{"compound": "transition state of the gas-phase protolysis Pt(MeCp)(CH3)3 + HI → Pt(CH3)3I + MeCpH", "system": "singlet path; MeCpH: 1-methylcyclopentadiene", "method": "ωB97X-D3(BJ)", "breaking Pt–C bond length [Å]": 2.36, "Mayer bond order of the scissile platinum–carbon bond": 1.11, "breaking H–I bond length [Å]": 2.05, "Mayer bond order of the scissile hydrogen–iodine bond": 0.52, "length of the forming Pt–I bond [Å]": 4.00, "BO_Mayer(Pt–I) of the forming bond": 0.05}
{"compound": "gaseous Pt(CO)4", "system": "name: tetracarbonylplatinum", "method": "ωB97X-D3(BJ)", "Pt(center)–C(ligand) distance [Å]": 1.981, "smallest ∠(C–Pt–C) [degrees]": 109, "widest C–Pt–C angle [degrees]": 110}
{"compound": "product complex for the gas-phase silylation reaction Pt(CH2CHCH2)2 + SiH4 → Pt(CH2CHCH2)(SiH3) + CH3CHCH2", "system": "singlet state", "method": "ωB97X-D3(BJ)", "Pt–C distance (bond broken in the reaction) [Å]": 2.13, "Pt–C Mayer BO (bond cleaved in the reaction)": 1.20, "H–Si distance (bond broken in the reaction) [Å]": 2.91, "H–Si Mayer BO (bond cleaved in the reaction)": 0.00, "r(Pt–Si) for the bond made in the reaction [Å]": 2.35, "MBO(Pt–Si) for the bond formed during the reaction": 0.89}
{"compound": "TS of the silylation Pt(CH3)2(CO)2(g) + SiH4(g) → Pt(SiH3)(CH3)(CO)2(g) + CH4(g)", "system": "step 1 of 2 on the singlet surface", "method": "ωB97X-D3(BJ)", "Pt–C distance (bond broken in the reaction) [Å]": 2.10, "Pt–C Mayer BO (bond cleaved in the reaction)": 0.83, "H–Si distance (bond broken in the reaction) [Å]": 1.70, "H–Si Mayer BO (bond cleaved in the reaction)": 0.63, "r(Pt–Si) for the bond made in the reaction [Å]": 2.55, "MBO(Pt–Si) for the bond formed during the reaction": 0.40}
{"compound": "reactant complex of the gas-phase protolysis Pt(CH3)2(cod) + HCOOH → Pt(HCOO)(CH3)(cod) + CH4", "system": "singlet; cod: 1,5-cyclooctadiene", "method": "ωB97X-D3(BJ)", "Pt–C distance (bond broken in the reaction) [Å]": 2.06, "Pt–C Mayer BO (bond cleaved in the reaction)": 0.96, "H–O distance (bond broken in the reaction) [Å]": 0.99, "H–O Mayer BO (bond cleaved in the reaction)": 0.84, "r(Pt–O) for the bond made in the reaction [Å]": 3.37, "MBO(Pt–O) for the bond formed during the reaction": 0.05}
{"compound": "intermediate of the gas-phase silylation Pt(CH3)2(cod) + SiH4 → Pt(SiH3)(CH3)(cod) + CH4", "system": "singlet, whose only reacting bonds are the old Pt-C and the new Pt-Si; cod: 1,5-cyclooctadiene", "method": "ωB97X-D3(BJ)", "Pt–C distance (bond broken in the reaction) [Å]": 2.08, "Pt–C Mayer BO (bond cleaved in the reaction)": 0.92, "H–Si distance (bond broken in the reaction) [Å]": 2.69, "H–Si Mayer BO (bond cleaved in the reaction)": 0.06, "r(Pt–Si) for the bond made in the reaction [Å]": 2.30, "MBO(Pt–Si) for the bond formed during the reaction": 0.94}
{"compound": "gas-phase protolysis Pt(CH3)2(cod) + HCOOH → Pt(HCOO)(CH3)(cod) + CH4", "system": "cod: 1,5-cyclooctadiene", "method": "ωB97X-D3(BJ)", "Pt–C bond distance (reacting bond, first reactant) [Å]": 2.06, "Pt–C Mayer bond order in the first reactant (reacting bond)": 0.93, "Hirshfeld partial charge on the Pt atom of the first reactant [e]": 0.36, "bond distance d(H–O) (reactant 2, reacting bond) [Å]": 0.97, "Mayer bond index for the H-O bond that reacts in the second reactant": 0.95}
{"compound": "gaseous Pt(CO)2(NCMe)", "system": "name: (acetonitrile)dicarbonylplatinum", "method": "ωB97X-D3(BJ)", "Pt(center)–C(ligand) distance [Å]": 1.895, "d(Pt–N) [Å]": 2.218, "θ(C–Pt–C) [degrees]": 129, "C–Pt–N valence angle [degrees]": 116}
{"compound": "Pt(CH2CHCH2)2 + SiH2Cl2 → Pt(CH2CHCH2)Cl + SiH2ClCH2CHCH2 ligand-exchange transition state in the gas phase", "system": "step 1 of 2 on the singlet surface", "method": "ωB97X-D3(BJ)", "Pt–C distance (bond broken in the reaction) [Å]": 2.15, "Pt–C Mayer BO (bond cleaved in the reaction)": 1.61, "Si–Cl distance (bond broken in the reaction) [Å]": 2.17, "Si–Cl Mayer BO (bond cleaved in the reaction)": 0.95, "r(Pt–Cl) for the bond made in the reaction [Å]": 2.80, "MBO(Pt–Cl) for the bond formed during the reaction": 0.18}
{"compound": "transition state of the gas-phase protolysis Pt(CH3)2(cod) + HCl → Pt(CH3)(cod)Cl + CH4", "system": "singlet path; cod: 1,5-cyclooctadiene", "method": "ωB97X-D3(BJ)", "breaking Pt–C bond length [Å]": 2.22, "Mayer bond order of the scissile platinum–carbon bond": 0.55, "breaking H–Cl bond length [Å]": 1.66, "Mayer bond order of the scissile hydrogen–chlorine bond": 0.43, "length of the forming Pt–Cl bond [Å]": 3.10, "BO_Mayer(Pt–Cl) of the forming bond": 0.21}
{"compound": "reactant complex of the gas-phase ligand exchange Pt(MeCp)(CH3)3 + AlH(CH3)2 → PtH(MeCp)(CH3)2 + Al(CH3)3", "system": "singlet state", "method": "ωB97X-D3(BJ)", "Pt–C distance (bond broken in the reaction) [Å]": 2.03, "Pt–C Mayer BO (bond cleaved in the reaction)": 1.00, "Al–H distance (bond broken in the reaction) [Å]": 1.68, "Al–H Mayer BO (bond cleaved in the reaction)": 0.46, "r(Pt–H) for the bond made in the reaction [Å]": 1.71, "MBO(Pt–H) for the bond formed during the reaction": 0.43}
{"compound": "reactant complex of the gas-phase insertion Pt(CH3)2(cod) + SiCl2 → Pt(SiCl2CH3)(CH3)(cod)", "system": "singlet; cod: 1,5-cyclooctadiene", "method": "ωB97X-D3(BJ)", "Pt–C distance (bond broken in the reaction) [Å]": 2.06, "Pt–C Mayer BO (bond cleaved in the reaction)": 0.94, "r(Pt–Si) for the bond made in the reaction [Å]": 2.67, "MBO(Pt–Si) for the bond formed during the reaction": 0.47, "r(Si–C) for the bond made in the reaction [Å]": 3.03, "MBO(Si–C) for the bond formed during the reaction": 0.05}
{"compound": "gas-phase protolysis Pt(MeCp)(CH3)3 + HN(CH3)2 → Pt(N(CH3)2)(MeCp)(CH3)2 + CH4", "method": "ωB97X-D3(BJ)", "Pt–C bond distance (reacting bond, first reactant) [Å]": 2.05, "Pt–C Mayer bond order in the first reactant (reacting bond)": 0.95, "Hirshfeld partial charge on the Pt atom of the first reactant [e]": 0.49, "bond distance d(H–N) (reactant 2, reacting bond) [Å]": 1.01, "Mayer bond index for the H-N bond that reacts in the second reactant": 0.98}